Computed values

Within r2SCAN+rVV10, La8SiBi3Te4 in R-3m is found to have a DOS(E$_F$) (with SOC) of 0.45 per eV per atom.
Cu$_4$Pt$_3$ in R$\bar{3}$ was studied in r²SCAN, where its DOS(E$_F$) (with SOC) equals 0.47 per eV per atom and its cohesive energy including spin-orbit coupling equals 4.56 eV atom⁻¹.
Pt$_2$YSrAs$_2$ in P6$_3$/mmc was studied in r²SCAN, where its DOS(E$_F$) (with SOC) equals 0.33 per eV per atom.
TlMnIn4S8 in R3m was studied in r²SCAN, where its DOS(E$_F$) (with SOC) equals 0.17 per eV per atom.
GaRh$_2$Th in P6$_3$/mmc was studied in r²SCAN, where its DOS(E$_F$) (with SOC) equals 0.57 per eV per atom.
Ru$_2$TaY in P4/mmm was studied in r²SCAN, where its DOS(E$_F$) (with SOC) equals 0.33 per eV per atom and its cohesive energy including spin-orbit coupling equals 6.41 eV atom⁻¹.
Within r2SCAN+rVV10, V2WS6 in C2/m is found to have a DOS(E$_F$) (with SOC) of 0.24 per eV per atom and a cohesive energy including spin-orbit coupling of 4.91 eV atom⁻¹.
Within r²SCAN, InAuCa$_4$ in P2$_1$/m is found to have a DOS(E$_F$) (with SOC) of 0.63 per eV per atom.